oxygen vacancy with F added, close to the interface between SiO₂ and 4H-SiC(11-20), depth in a-SiO₂ = 0.6 Å, relative to interface 1 / DFT-HSE06 (remark: one site in one model; a metastable level; this method missed its lab check) / (+1/0) charge transition level above the VBM of 4H-SiC 2.90 eV / (0/-1) charge transition level above the VBM of 4H-SiC 1.90 eV
Si vacancy near the Al₂O₃/4H-SiC(0001) interface, in 4H-SiC, 1.4 Å from C-face Al₂O₃/4H-SiC(000-1) interface 2, site coordinated by 4 C / HISS (remark: one site in one model; a metastable level in HSE06; the defect moves or rebonds away from this site; includes a wider rearrangement of the stack; not converged with the cell's size; the same calculation in HSE06 missed its lab check) / (+2/+1) charge transition level above the VBM of 4H-SiC 3.33 eV